DFT results

When off-center Cl on Rh's site in RhSi [P213] is calculated with RPBE (remark: not checked against measurements), the E_f − E_f,min for Cl sites, Rh-rich limit bounded by zero native defect formation energy is 3.15 eV, the E_f − E_f,min for Cl sites, Si-rich limit bounded by zero native defect formation energy is 0.00 eV and the formation energy above that of the most favorable Cl site, for chemical potentials at the middle of their allowed range is 1.16 eV.
We ran DFT (PBEsol) on off-center Cl on Al's site in HfAl [Cmcm] (remark: not checked against measurements) and found that its E_f − E_f,min for Cl sites, Hf-rich limit bounded by zero native defect formation energy is 0.00 eV, its E_f − E_f,min for Cl sites, Al-rich limit bounded by zero native defect formation energy is 0.00 eV and its formation energy above that of the most favorable Cl site, for chemical potentials at the middle of their allowed range is 0.00 eV.
When Cl on Au's site in AuAl2 [Fm-3m] is calculated with r2SCAN meta-GGA (remark: not checked against measurements), the E_f − E_f,min for Cl sites, Au-rich limit bounded by zero native defect formation energy is 1.38 eV, the E_f − E_f,min for Cl sites, Al-rich limit bounded by zero native defect formation energy is 0.00 eV and the formation energy above that of the most favorable Cl site, for chemical potentials at the middle of their allowed range is 0.00 eV.
When off-center Cl on Al's site in Al2Lu [Fd-3m] is calculated with r2SCAN meta-GGA (remark: not checked against measurements), the E_f − E_f,min for Cl sites, Al-rich limit bounded by zero native defect formation energy is 1.80 eV, the E_f − E_f,min for Cl sites, Lu-rich limit bounded by zero native defect formation energy is 0.00 eV and the formation energy above that of the most favorable Cl site, for chemical potentials at the middle of their allowed range is 0.06 eV.
When off-center Cl on Mo's site in Al5Mo [R-3c] is calculated with DFT (PBEsol) (remark: not checked against measurements), the E_f − E_f,min for Cl sites, Al-rich limit bounded by zero native defect formation energy is 0.00 eV, the E_f − E_f,min for Cl sites, Mo-rich limit bounded by zero native defect formation energy is 2.09 eV and the formation energy above that of the most favorable Cl site, for chemical potentials at the middle of their allowed range is 0.55 eV.
We ran DFT (PBEsol) on chlorine replacing calcium in Al2Ca [Fd-3m] (remark: not checked against measurements) and found that its E_f − E_f,min for Cl sites, Al-rich limit bounded by zero native defect formation energy is 0.00 eV, its E_f − E_f,min for Cl sites, Ca-rich limit bounded by zero native defect formation energy is 2.46 eV and its formation energy above that of the most favorable Cl site, for chemical potentials at the middle of their allowed range is 0.95 eV.
We ran DFT (PBEsol) on chlorine at an interstitial site in Cu2Al3 [P-3m1] (remark: not checked against measurements) and found that its E_f − E_f,min for Cl sites, Cu-rich limit bounded by zero native defect formation energy is 0.69 eV, its E_f − E_f,min for Cl sites, Al-rich limit bounded by zero native defect formation energy is 1.05 eV and its formation energy above that of the most favorable Cl site, for chemical potentials at the middle of their allowed range is 0.85 eV.
When chlorine at an interstitial site in Ni5Al3 [Cmmm] (with the a axis shorter than b) is calculated with RPBE (remark: not checked against measurements; a host atom left its site as it relaxed; may not be converged with the cell's size), the E_f − E_f,min for Cl sites, Ni-rich limit bounded by zero native defect formation energy is 2.10 eV, the E_f − E_f,min for Cl sites, Al-rich limit bounded by zero native defect formation energy is 1.90 eV and the formation energy above that of the most favorable Cl site, for chemical potentials at the middle of their allowed range is 1.83 eV.
We ran r2SCAN meta-GGA on chlorine replacing aluminum in Al8Mo3 [C2/m] (the 4i Al site whose nearest neighbor is Al at 2.68 Å, cell with β = 101°) (remark: not checked against measurements; may not be converged with the cell's size) and found that its E_f − E_f,min for Cl sites, Al-rich limit bounded by zero native defect formation energy is 2.57 eV, its E_f − E_f,min for Cl sites, Mo-rich limit bounded by zero native defect formation energy is 0.05 eV and its formation energy above that of the most favorable Cl site, for chemical potentials at the middle of their allowed range is 0.66 eV.
When chlorine replacing silicon in TiSi2 [Fddd] (with a the shortest axis and c the longest) is calculated with DFT (PBEsol) (remark: not checked against measurements), the E_f − E_f,min for Cl sites, Ti-rich limit bounded by zero native defect formation energy is 0.00 eV, the E_f − E_f,min for Cl sites, Si-rich limit bounded by zero native defect formation energy is 0.11 eV and the formation energy above that of the most favorable Cl site, for chemical potentials at the middle of their allowed range is 0.00 eV.
We ran r2SCAN meta-GGA on off-center Cl on V's site in Al3V [I4/mmm] (D022 structure) (remark: not checked against measurements) and found that its E_f − E_f,min for Cl sites, Al-rich limit bounded by zero native defect formation energy is 0.00 eV, its E_f − E_f,min for Cl sites, V-rich limit bounded by zero native defect formation energy is 0.85 eV and its formation energy above that of the most favorable Cl site, for chemical potentials at the middle of their allowed range is 0.00 eV.
We ran r2SCAN meta-GGA on off-center Cl on Ru's site in Ru2Al3 [I4/mmm] (remark: not checked against measurements) and found that its E_f − E_f,min for Cl sites, Ru-rich limit bounded by zero native defect formation energy is 3.21 eV, its E_f − E_f,min for Cl sites, Al-rich limit bounded by zero native defect formation energy is 0.00 eV and its formation energy above that of the most favorable Cl site, for chemical potentials at the middle of their allowed range is 1.43 eV.